{"formula": "tetragonal BeCu2GeTe4", "sg": "I-42m, #121", "xc": "HSE06", "remark": "without spin-orbit coupling", "calculated band gap [eV]": 0.1}
{"formula": "triclinic HfRb4O4", "sg": "P-1, #2", "xc": "HSE06", "calculated band gap [eV]": 4.1}